Simulation summary

- tetragonal LiMn$_2$FeTe$_4$ in I$\bar{4}$2m: HSE calculated minimum direct band gap 1.47 eV
- triclinic Ca$_2$SiAs$_4$S$_{10}$ in P$\bar{1}$, without spin polarization: r²SCAN calculated minimum direct band gap 1.84 eV
- ErFe3N4 in Cmc21: r²SCAN (remark: 4f levels left out) calculated minimum direct band gap 0.96 eV
- monoclinic LaOsO$_4$ in P2$_1$/c: HSE calculated minimum direct band gap 2.28 eV